Task: estimate the LDA result for intermetallic Mo$_{5}$IrAl$_{2}$ [P$\bar{4}$m2, No. 115].
Answer: density of states within about 0.2 eV of the Fermi level 0.646 states/eV per atom

Task: estimate the HSE06 result for intermetallic Ca$_{2}$AuGa$_{3}$ [Cm, No. 8].
Answer: density of states within about 0.2 eV of the Fermi level 0.335 states/eV per atom

Q: What does PBEsol give for intermetallic AgInGa [Ima2, No. 46]?
A: The density of states within about 0.2 eV of the Fermi level is 0.385 states/eV per atom, the shear modulus (Hill average) is 22.04 GPa, the Young's modulus (Hill average) is 60.03 GPa, the Drude plasma energy (mean over directions) is 7.618 eV, the resistivity times mean free path, ρλ (mean over directions) is 9.648 10⁻¹⁶ Ω m² and the Poisson's ratio (Hill average) is 0.362.

Task: estimate the r2SCAN result for LaIr2Ga2 [I4/mmm].
Answer: density of states within about 0.2 eV of the Fermi level 0.422 states/eV per atom, Drude plasma energy (mean over directions) 4.468 eV, Drude plasma energy (in the basal plane) 3.522 eV, Drude plasma energy (along c) 5.922 eV, resistivity times mean free path, ρλ (mean over directions) 15.62 10⁻¹⁶ Ω m² and resistivity times mean free path, ρλ (in the basal plane) 24.07 10⁻¹⁶ Ω m²